DFT results

formula, case, functional, remark, Bader charge of Ru (ground state) [e], "Bader charge of Ru (with the core hole, counting its charge) [e]"
clean (0001) surface of ruthenium, "surface Ru atom (bonded to H and 9 Ru, and to C of the adsorbate; level with the adsorbate-free surface's top heavy atom) beside reacted tricarbonyl(2,3-dimethylbutadiene)ruthenium (split into C8H10O2Ru (on Ru) and CO (on Ru)), coverage 0.99 per nm²", r2SCAN on r2SCAN+rVV10 geometries, other products may be lower, 0.04, -0.24